Calculated properties

Formula	Symmetry	Case	Method	WF [eV]
MnNi2 intermetallic	Immm, no. 71	(101) slab	DFT-r2SCAN	4.7
zirconium copper germanide (ZrCuGe2)	P4/nmm, no. 129	(113) slab	DFT-r2SCAN	4.1
manganese germanide (Mn5Ge3)	P63/mcm, no. 193	(10-12) slab	DFT-r2SCAN	4.3
B2 MnNi(110) slab	-	-	DFT-r2SCAN	4.6
eta2-CuAl	C2/m	(010) surface	DFT-r2SCAN	4.7
zinc-blende GaBi(100) slab	-	-	r2SCAN+rVV10	4.3
Y2Ga7 intermetallic	P-3m1, no. 164	(10-10) slab	DFT-r2SCAN	4.2
D03 Fe3Al(110) slab	-	-	DFT-r2SCAN	4.8
Mn4FeGa3 intermetallic	P-31m, no. 162	(2-1-12) slab	DFT-r2SCAN	4.3
Ca3Hg intermetallic	Pnma, no. 62	(011) slab	DFT-r2SCAN	2.8
MnFeGa	Pnma	(001) surface	DFT-r2SCAN	4.2
titanium vanadium germanide (Ti3V2Ge3)	P63/mcm, no. 193	(10-11) slab	DFT-PBEsol	3.8
YCu2Ge2	I4/mmm	(116) surface	DFT-r2SCAN	4.0
Hf2Ti3BN4	C2/m	(10-3) surface	DFT-r2SCAN	3.0
PaAu3	Fm-3m	(211) surface	DFT-r2SCAN	3.8
Ca3Hg2 intermetallic	P4/mbm, no. 127	(100) slab	DFT-r2SCAN	2.9